Within vdW-DF3-opt2, ordered AuCuAl0.5In1.5Te4 [C2, monoclinic] (remark: doubtful: it includes the strain energy of another functional's geometry) is found to have an energy of mixing from AuCuIn2Te4 and AuCuAl2Te4 in the I-4 structure of 5.868 meV/atom.